Within DFT (PBE), TiTaC (titanium tantalum carbide) [R3m] is found to have a ΔHf of -0.61 eV per atom.

Within PET-MAD-S 1.6 (machine-learned potential), cadmium fluoride [P6_222] is found to have a ΔHf of -2.16 eV per atom. Experimentally, CdF2 (Fm-3m) has a formation enthalpy of -2.42 eV/atom (298 K, fluorine bomb calorimetry).